wurtzite GaN (space group P63mc), Li on Ga's site next to Mn on Ga's site, charge +1, spin 1/2, about Cs symmetry, nucleus: Mn with 4 N at 1.72 to 1.83 Å, part of the defect and with the most spin by DD-PBE0 on HSE06 geometries (remark: transition-metal guests' couplings missed their lab check; the ground state is unsure; may not be the lowest state of this charge; may be spin-contaminated; the orbital term is left out, and may be large) -> isotropic ⁵⁵Mn hyperfine coupling a -160 MHz, axial ⁵⁵Mn hyperfine coupling b (A∥ = a + 2b) -39.7 MHz